SiH2* ⟶ SiH* + H* at the Si-terminated (011) facet of PtSi (lattice constants b < a < c) by RPBE//rev-vdW-DF2 (remark: not checked against measurements) -> energy of reaction with all species adsorbed separately -0.40 eV
bare Ru(0001) surface, reaction Ru(tmm)(CO)3 → C7H5O3Ru* + H* (by C-H scission; Ru(tmm)(CO)3 = tricarbonyl(trimethylenemethane)ruthenium) at a full inhibitor layer of methanethiol (bound by MeSH → CH3S* + ½ H2; 6.3 per nm²), simulation cell cross-section 1.57 nm² by r2SCAN+rVV10 (remark: not checked against measurements; the inhibitors move aside, over an unknown barrier) -> ΔE_rxn (separated reactants → adsorbed products) 0.77 eV